With r2SCAN+D3(BJ)-ATM, we obtain for orthorhombic La2OTe2 in Ibam, #72 a direction-averaged hole mass m_h (harmonic mean) of 0.406 mₑ. Calculations on trigonal BiGaSO6 in P312, #149 with GGA-PBEsol (remark: without LO-TO splitting) yield a highest optical phonon frequency at Γ of 731 cm-1. With HSE06+D3, we obtain for monoclinic In2Te2BrI in Cm, #8 a calculated lowest direct band-gap energy E_dir of 2.052 eV. Calculations on rhombohedral Pb2ZnSn2S5 in R-3m, #166 (using the Pb2CdSn2S5 cell parameters) with DFT-LDA yield a N(E) within ~0.2 eV of E_F of 0.027 states/eV per atom.